{"formula": "clean (100) surface of TiN", "case": "bis(ethylcyclopentadienyl)ruthenium adsorbed on a full inhibitor layer of CF3C2H4SH (bound by CF3C2H4SH → C3H4SF3* + ½ H2; 5.6 per nm²), less one molecule per cell,, 1.78 nm² slab cell, gas phase at 10 Pa", "xc": "transition-state theory on optB88-vdW//r²SCAN+rVV10", "remark": "not checked against measurements; with estimated vibrations", "log10 of the equilibrium fractional coverage by the intact molecule, ignoring reactions (250 °C)": -6.1}
{"formula": "hydroxylated m-ZrO2(-111) with 4.5 × 10¹⁴ bridging OH/cm²", "case": "MoO2Cl2 adsorbed on a full inhibitor layer of butanethiol (bound by BuSH + OH* → C4H9S* + H2O; 3.0 per nm²), 1.33 nm² slab cell, gas phase at 10 Pa", "xc": "transition-state theory on optB88-vdW//r²SCAN+rVV10", "remark": "not checked against measurements; with estimated vibrations", "log10 of the equilibrium fractional coverage by the intact molecule, ignoring reactions (400 °C)": -0.2}
{"formula": "clean (110) surface of NiAl", "case": "MoCl5 adsorbed on a full inhibitor layer of butanethiol (bound by BuSH → C4H9S* + ½ H2; 6.5 per nm²), less one molecule per cell,, 0.92 nm² slab cell, gas phase at 10 Pa", "xc": "transition-state theory on r²SCAN+rVV10", "remark": "not checked against measurements; each molecule is taken to wait as the bound ion; the adsorbed precursor is ionized, so this holds only at about one per cell; the reference layer relaxed to a lower form; with estimated vibrations", "log10 of the equilibrium fractional coverage by the intact molecule, ignoring reactions (400 °C)": -1.3}
{"formula": "β-Si3N4(0001) with 6.0 Cl and 6.0 NH per nm²", "case": "MoCl5 adsorbed, 1.50 nm² cell, gas at 10 Pa", "xc": "transition-state theory on HSE06-D3(BJ)//r²SCAN+rVV10", "remark": "not checked against measurements", "log10 of the equilibrium fractional coverage by the intact molecule, ignoring reactions (250 °C)": -8.5}
{"formula": "bare TaN(100), cubic phase, distorted", "case": "pentakis(dimethylamido)tantalum adsorbed on a full inhibitor layer of acetic acid (bound by AcOH → C2H3O2* + ½ H2; 5.2 per nm²), 1.54 nm² slab cell, gas phase at 10 Pa", "xc": "transition-state theory on optB88-vdW//r²SCAN+rVV10", "remark": "not checked against measurements; its electronic state is in doubt; the ideal slab's distortion is peculiar to this cell; with estimated vibrations", "log10 of the equilibrium fractional coverage by the intact molecule, ignoring reactions (250 °C)": -9.3}
{"formula": "clean Cu(111)", "case": "tricarbonyl(1,3-cyclohexadiene)ruthenium adsorbed on a full inhibitor layer of butanethiol (bound by BuSH → C4H9S* + ½ H2; 6.1 per nm²), 1.48 nm² slab cell, gas phase at 10 Pa", "xc": "transition-state theory on r²SCAN+rVV10", "remark": "not checked against measurements; with estimated vibrations", "log10 of the equilibrium fractional coverage by the intact molecule, ignoring reactions (250 °C)": -11.4}
{"formula": "clean Pt(111)", "case": "methoxo(methyl)bis(methylcyclopentadienyl)hafnium adsorbed, 1.07 nm² slab cell, gas phase at 10 Pa", "xc": "transition-state theory on rev-vdW-DF2//r²SCAN+rVV10", "remark": "this method missed its lab check on desorption; its electronic state is in doubt", "log10 of the equilibrium fractional coverage by the intact molecule, ignoring reactions (250 °C)": -0.1}
{"formula": "a-HfO2 (6.7 OH/nm²)", "case": "SiH3Cl adsorbed, 1.19 nm² slab cell, gas phase at 10 Pa", "xc": "transition-state theory on HSE06-D3(BJ)//r²SCAN+rVV10", "remark": "not checked against measurements; one patch of a glass that a learned potential made", "log10 of the equilibrium fractional coverage by the intact molecule, ignoring reactions (250 °C)": -5.7}
{"formula": "clean W(110)", "case": "triethylaluminium adsorbed on a full inhibitor layer of butanethiol (bound by BuSH → C4H9S* + ½ H2; 6.1 per nm²), less one molecule per cell,, 1.48 nm² slab cell, gas phase at 10 Pa", "xc": "transition-state theory on optB88-vdW//r²SCAN+rVV10", "remark": "not checked against measurements; its electronic state is in doubt; the reference layer relaxed to a lower form; with estimated vibrations", "log10 of the equilibrium fractional coverage by the intact molecule, ignoring reactions (250 °C)": -7.1}
{"formula": "dehydrated amorphous SiO2 with 1.4 free OH groups per nm² and strained, exposed Si atoms", "case": "bis(ethylcyclopentadienyl)ruthenium adsorbed on a full inhibitor layer of (dimethylamino)trimethylsilane (bound by SiMe3(NMe2) → SiC3H9* + C2H6N*; 0.7 per nm²), 1.45 nm² slab cell, gas phase at 10 Pa", "xc": "transition-state theory on HSE06-D3(BJ)//r²SCAN+rVV10", "remark": "not checked against measurements; one patch of a glass that a learned potential made; the slab has a lower form; with estimated vibrations", "log10 of the equilibrium fractional coverage by the intact molecule, ignoring reactions (250 °C)": -4.0}
{"formula": "Si(100)-2×1 fully covered by H–Si–Si–NH2 dimers with the same orientation along the row", "case": "tetrakis(ethylmethylamido)hafnium adsorbed, 1.18 nm² slab cell, gas phase at 10 Pa", "xc": "transition-state theory on HSE06-D3(BJ)//r²SCAN+rVV10", "remark": "not checked against measurements; crowded by its periodic images", "log10 of the equilibrium fractional coverage by the intact molecule, ignoring reactions (250 °C)": -8.1}
{"formula": "clean CoSi2(111) whose top three atomic planes are Si, Co and Si, in that order", "case": "MoF6 adsorbed, 1.10 nm² slab cell, gas phase at 10 Pa", "xc": "transition-state theory on rev-vdW-DF2//r²SCAN+rVV10", "remark": "not checked against measurements; includes a rearrangement of the surface; the adsorbed molecule has a nearly broken bond", "log10 of the equilibrium fractional coverage by the intact molecule, ignoring reactions (250 °C)": 0.0}
{"formula": "bare Mo(110)", "case": "H2 adsorbed on a full inhibitor layer of butanoic acid (bound by nPrCOOH → C4H7O* + O* + ½ H2; 3.9 per nm²), 1.54 nm² cell, gas at 10 Pa", "xc": "transition-state theory on optB88-vdW//r²SCAN+rVV10", "remark": "r2SCAN+rVV10 missed its lab check on layers' densities and losses", "log10 of the equilibrium fractional coverage by the intact molecule, ignoring reactions (250 °C)": -12.4}
{"formula": "clean Co(0001)", "case": "HfCl4 adsorbed on a full inhibitor layer of butylphosphonic acid (bound by BuPO3H2 → PC4H10O3* + ½ H2; 5.4 per nm²), less one molecule per cell,, 1.47 nm² slab cell, gas phase at 10 Pa", "xc": "transition-state theory on rev-vdW-DF2//r²SCAN+rVV10", "remark": "not checked against measurements; with estimated vibrations", "log10 of the equilibrium fractional coverage by the intact molecule, ignoring reactions (250 °C)": -8.8}
{"formula": "amorphous WO3 with 4.1 OH per nm² (a model of tungsten's native oxide), carrying the product of O-H* + MoCp2H2 → O-MoH2(C5H5)* + CpH", "case": "H2 adsorbed, 1.46 nm² cell, gas at 10 Pa", "xc": "transition-state theory on optB88-vdW//r²SCAN+rVV10", "remark": "not checked against measurements; one patch of a glass that a learned potential made", "log10 of the equilibrium fractional coverage by the intact molecule, ignoring reactions (250 °C)": -7.9}
{"formula": "clean C54-TiSi2(001) surface", "case": "MoCl5 adsorbed on a full inhibitor layer of ethanol (bound by EtOH → C2H5O* + H*; 5.1 per nm²), 1.57 nm² slab cell, gas phase at 10 Pa", "xc": "transition-state theory on optB88-vdW//r²SCAN+rVV10", "remark": "not checked against measurements; the adsorbed precursor is ionized, so this holds only at about one per cell; the slab has a lower form; with estimated vibrations", "log10 of the equilibrium fractional coverage by the intact molecule, ignoring reactions (400 °C)": -3.0}
{"formula": "clean Ru(0001)", "case": "bis(cyclopentadienyl)dimethylhafnium adsorbed on a full inhibitor layer of trimethoxy(propyl)silane (bound by Si(nPr)(OMe)3 → SiC6H15O3* + ½ H2; 1.9 per nm²), less one molecule per cell,, 1.57 nm² slab cell, gas phase at 10 Pa", "xc": "transition-state theory on optB88-vdW//r²SCAN+rVV10", "remark": "not checked against measurements; with estimated vibrations", "log10 of the equilibrium fractional coverage by the intact molecule, ignoring reactions (250 °C)": -1.1}
{"formula": "bare Ir(111)", "case": "MoCl5 adsorbed on a full inhibitor layer of (dimethylamino)trimethylsilane (bound by SiMe3(NMe2) → SiC5H14N* + ½ H2; 1.9 per nm²), less one molecule per cell,, 1.59 nm² cell, gas at 10 Pa", "xc": "transition-state theory on optB88-vdW//r²SCAN+rVV10", "remark": "not checked against measurements; with estimated vibrations", "log10 of the equilibrium fractional coverage by the intact molecule, ignoring reactions (400 °C)": 0.0}
{"formula": "Si0.5Ge0.5(100) with Si-OH and Ge-H on every dimer, zigzagging between the two sides of the row", "case": "bis(ethylcyclopentadienyl)ruthenium adsorbed, 1.22 nm² slab cell, gas phase at 10 Pa", "xc": "transition-state theory on HSE06-D3(BJ)//r²SCAN+rVV10", "remark": "not checked against measurements; one random arrangement of the alloy", "log10 of the equilibrium fractional coverage by the intact molecule, ignoring reactions (250 °C)": -4.1}
{"formula": "amorphous TiO2 surface with 4.1 OH groups per nm² after chemisorption of Mo(C6H6)2 as Mo(C6H6)* with elimination of C6H6", "case": "H2 adsorbed, 1.46 nm² slab cell, gas phase at 10 Pa", "xc": "transition-state theory on r²SCAN+rVV10", "remark": "not checked against measurements; one patch of a glass that a learned potential made; the precursor's own reaction is doubtful", "log10 of the equilibrium fractional coverage by the intact molecule, ignoring reactions (250 °C)": -6.5}
{"formula": "clean Rh(111)", "case": "(dimethylamino)trimethylsilane adsorbed, 0.99 nm² slab cell, gas phase at 10 Pa", "xc": "transition-state theory on rev-vdW-DF2//r²SCAN+rVV10", "remark": "this method missed its lab check on desorption; its electronic state is in doubt; r2SCAN+rVV10's magnetism here may be an artefact", "log10 of the equilibrium fractional coverage by the intact molecule, ignoring reactions (250 °C)": -3.6}
{"formula": "4H-SiC(0001), with one OH on each top Si atom", "case": "tetrakis(ethylmethylamido)hafnium adsorbed, 1.80 nm² cell, gas at 10 Pa", "xc": "transition-state theory on optB88-vdW//r²SCAN+rVV10", "remark": "not checked against measurements; on the hexagonally stacked one of this polytype's two terraces", "log10 of the equilibrium fractional coverage by the intact molecule, ignoring reactions (250 °C)": -6.7}